Computed values

At the PBEsol level, Cr substituting for Fe (9-fold site) in Fe3Al4 [I4/mmm] (1 in 15) (remark: doubtful) shows a lattice constant a of 2.964 Å, a lattice constant c of 19.78 Å, a mean distance from the doped site to its 9 nearest neighbours of 2.491 Å and a change in volume per atom of 0.149 %.

At the PBEsol level, Pt$_5$PdCu$_6$ [P2/m] (remark: without LO-TO splitting) shows a highest zone-center phonon frequency of 242 cm-1.

At the HSE06 level, the (100) surface of BaTiNiAs2 [I-4m2] (6.0 Å film) (remark: doubtful: the k-mesh, or the interpolation on it, may be too coarse) shows a work function of 3.7 eV.

According to sX-LDA, LaBiO2IBr [Imm2] has a median energy of the optical transitions of 6.492 eV.

At the MACE-MPA-0 (machine-learned potential) level, ordered FeSi$_{0.75}$Ge$_{0.25}$ [Im$\bar{3}$m] shows a bulk modulus of 310 GPa.

At the HSE06 level, a neutral F interstitial in KCdBiCl6 [P312] (27-atom cell) shows a theoretical widest gap near the Fermi level of 2.665 eV, a theoretical gap between filled and empty levels of 2.253 eV, a net spin moment of the cell of 1 μB and a largest spin moment on one atom of 0.450 μB.

According to HSE06, Cd$_2$SnO$_4$ [C2/m] has a theoretical widest gap near the Fermi level of 1.969 eV and a theoretical gap between filled and empty levels of 1.969 eV.

According to r2SCAN, S substituting for O (3-fold site) in Y6BiO12 [R-3] (8.33% S) has a density of states within about 0.4 eV of the Fermi level of 0.447 states/eV per atom.

According to HSEsol, a sheet of CuB2C8N8 [C2/m] (2 layers) has a theoretical band gap of 4.6 eV.

According to BEEF-vdW, ordered Ba$_{0.5}$Ca$_{0.5}$P [P$\bar{6}$m2] has a shear modulus (Hill average) of 26.07 GPa, a Young's modulus (Hill average) of 65.01 GPa, an elastic constant C11 of 79.35 GPa, an elastic constant C12 of 33.37 GPa, an elastic constant C13 of 19.27 GPa and an elastic constant C33 of 83.39 GPa.

According to PBEsol, Ca$_5$MgS$_6$ [C2/m] has a transverse speed of sound in a polycrystal of 3.964 km/s and an elastic Debye temperature of 469.7 K.

At the DD-r²SCANH level, a neutral As vacancy in CaGa2As2O7 [R32] (36-atom cell) shows a theoretical widest gap near the Fermi level of 2.561 eV, a theoretical gap between filled and empty levels of 1.994 eV, a net spin moment of the cell of 3 μB and a largest spin moment on one atom of 0.717 μB.